Calculated properties

| compound | case | theory | remark | barrier to the wall stepping through the defect in the more favorable direction [eV] | energy barrier for the domain wall to step through the defect in the harder direction [eV] | overall barrier to wall passage through the defect, lower-barrier direction [eV] | overall energy barrier for the domain wall to pass the defect, harder direction [eV] |
|---|---|---|---|---|---|---|---|
| wurtzite GaN with Sc on an Ga site and O on an N site, paired, at the 180° domain wall on (21-30) | IDB* with kinks 2.5 u.c. apart, migration step = shift of the existing kinks, q = +1, r<sub>1</sub> = (0.333, 0.667, 0), r<sub>2</sub> = (0.333, 0.667, -0.5) (fractional, nonpolar parent cell), A<sub>wall</sub> = 87 Å² per defect | PBEsol on r2SCAN+rVV10 geometries | not checked against measurements; uncorrected for its images' field, which can attract the wall | 0.685 | 0.840 | 1.240 | 1.485 |
| La(Hf) substitutional point defect at the 180° domain wall with (010) wall plane in FE orthorhombic Pca2_1 HfO<sub>2</sub> | with the tetragonal pattern reversed and the polar layers in register, which is locally Pbca, charge -1, defect at (0, 0, 0) of the non-polar parent's cell, one defect per 53 Å² of wall, wall moving with oxygen staying in its cation tetrahedron | r2SCAN+rVV10 | not checked against measurements; uncorrected for its images' field, which can attract the wall | 1.969 | 2.067 | 2.338 | 2.412 |